{"formula": "C14H16MnN2O6", "sg": "No. 14", "xc": "r2SCAN+rVV10", "hole DOS effective mass [m_0]": 11, "Nv at 300 K [cm⁻³]": 9.2e+20, "spacing between the uppermost valence band and the next one of like spin [eV]": 0.00, "absolute energy difference between the majority- and minority-spin VBMs [eV]": 2.21}
{"formula": "H2ILiSe", "sg": "No. 51", "xc": "r2SCAN+rVV10", "hole DOS effective mass [m_0]": 2.0, "Nv at 300 K [cm⁻³]": 7.1e+19, "energy separation ΔE to the next valence band [eV]": 0.00}
{"formula": "B2H12Li2N2", "sg": "No. 19", "xc": "r2SCAN+rVV10", "hole DOS effective mass [m_0]": 16, "Nv at 300 K [cm⁻³]": 1.6e+21, "energy separation ΔE to the next valence band [eV]": 0.00}
{"formula": "Ge3Se2Te", "sg": "No. 36", "xc": "r2SCAN+rVV10", "hole DOS effective mass [m_0]": 1.1, "Nv at 300 K [cm⁻³]": 2.7e+19, "energy separation ΔE to the next valence band [eV]": 0.69}
{"formula": "C7H7ClCuN", "sg": "P21/c", "xc": "r2SCAN+rVV10", "hole DOS effective mass [m_0]": 5.8, "Nv at 300 K [cm⁻³]": 3.5e+20, "energy separation ΔE to the next valence band [eV]": 0.00}
{"formula": "Cl6CuU", "sg": "No. 8", "xc": "r2SCAN+rVV10", "hole DOS effective mass [m_0]": 16, "Nv at 300 K [cm⁻³]": 1.7e+21, "spacing between the uppermost valence band and the next one of like spin [eV]": 0.02}
{"formula": "Br3CeF", "sg": "No. 51", "xc": "r2SCAN+rVV10", "hole DOS effective mass [m_0]": 3.6, "Nv at 300 K [cm⁻³]": 1.7e+20, "energy separation ΔE to the next valence band [eV]": 0.18}
{"formula": "H3O5V2", "sg": "No. 8", "xc": "r2SCAN+U+rVV10", "hole DOS effective mass [m_0]": 7.9, "Nv at 300 K [cm⁻³]": 5.6e+20, "spacing between the uppermost valence band and the next one of like spin [eV]": 0.13}
{"formula": "CuF2I2Tl2", "sg": "No. 2", "xc": "r2SCAN+rVV10", "hole DOS effective mass [m_0]": 2.2, "Nv at 300 K [cm⁻³]": 8e+19, "spacing between the uppermost valence band and the next one of like spin [eV]": 0.03}
{"formula": "silicon arsenide", "sg": "No. 36", "xc": "r2SCAN+rVV10", "hole DOS effective mass [m_0]": 1.9, "Nv at 300 K [cm⁻³]": 6.6e+19, "energy separation ΔE to the next valence band [eV]": 0.06}
{"formula": "tin(II) metaphosphate", "sg": "No. 61", "xc": "r2SCAN+rVV10", "hole DOS effective mass [m_0]": 4.9, "Nv at 300 K [cm⁻³]": 2.7e+20, "energy separation ΔE to the next valence band [eV]": 0.00}
{"formula": "AgBr4Ca", "sg": "No. 14", "xc": "r2SCAN+rVV10", "hole DOS effective mass [m_0]": 5.0, "Nv at 300 K [cm⁻³]": 2.8e+20, "spacing between the uppermost valence band and the next one of like spin [eV]": 0.00}
{"formula": "GaISb", "sg": "No. 12", "xc": "r2SCAN+rVV10", "hole DOS effective mass [m_0]": 0.36, "Nv at 300 K [cm⁻³]": 5.5e+18, "energy separation ΔE to the next valence band [eV]": 1.25}
{"formula": "Cl6CoIn", "sg": "No. 5", "xc": "r2SCAN+U+rVV10", "hole DOS effective mass [m_0]": 7.2, "Nv at 300 K [cm⁻³]": 4.8e+20, "energy separation ΔE to the next valence band [eV]": 0.05}
{"formula": "BrCl2Ir", "sg": "No. 8", "xc": "r2SCAN+rVV10", "hole DOS effective mass [m_0]": 4.3, "Nv at 300 K [cm⁻³]": 2.3e+20, "energy separation ΔE to the next valence band [eV]": 0.05}
{"formula": "C2H6CsF2Ga", "sg": "C2/c", "xc": "r2SCAN+rVV10", "hole DOS effective mass [m_0]": 8.7, "Nv at 300 K [cm⁻³]": 6.4e+20, "energy separation ΔE to the next valence band [eV]": 0.00}
{"formula": "PbCdCl4", "sg": "C2/m", "xc": "r2SCAN+rVV10", "hole DOS effective mass [m_0]": 3.0, "Nv at 300 K [cm⁻³]": 1.3e+20, "energy separation ΔE to the next valence band [eV]": 0.50}
{"formula": "Ag2F6Pb", "sg": "No. 2", "xc": "r2SCAN+rVV10", "hole DOS effective mass [m_0]": 8.7, "Nv at 300 K [cm⁻³]": 6.4e+20, "spacing between the uppermost valence band and the next one of like spin [eV]": 0.01}
{"formula": "BaO4Sb2", "sg": "No. 12", "xc": "r2SCAN+rVV10", "hole DOS effective mass [m_0]": 5.6, "Nv at 300 K [cm⁻³]": 3.3e+20, "energy separation ΔE to the next valence band [eV]": 0.06}
{"formula": "LiCl·2H2O", "sg": "No. 14", "xc": "r2SCAN+rVV10", "hole DOS effective mass [m_0]": 7.2, "Nv at 300 K [cm⁻³]": 4.9e+20, "energy separation ΔE to the next valence band [eV]": 0.00}
{"formula": "Br6GeHf", "sg": "No. 12", "xc": "r2SCAN+rVV10", "hole DOS effective mass [m_0]": 0.82, "Nv at 300 K [cm⁻³]": 1.9e+19, "energy separation ΔE to the next valence band [eV]": 0.82}
{"formula": "AsCdClSe2", "sg": "No. 12", "xc": "r2SCAN+rVV10", "hole DOS effective mass [m_0]": 1.5, "Nv at 300 K [cm⁻³]": 4.4e+19, "energy separation ΔE to the next valence band [eV]": 0.12}
{"formula": "manganese(III) oxychloride", "sg": "No. 11", "xc": "r2SCAN+U+rVV10", "hole DOS effective mass [m_0]": 6.8, "Nv at 300 K [cm⁻³]": 4.4e+20, "spacing between the uppermost valence band and the next one of like spin [eV]": 0.41}
{"formula": "F6HgTc", "sg": "No. 12", "xc": "r2SCAN+rVV10", "hole DOS effective mass [m_0]": 19, "Nv at 300 K [cm⁻³]": 2.1e+21, "spacing between the uppermost valence band and the next one of like spin [eV]": 0.00}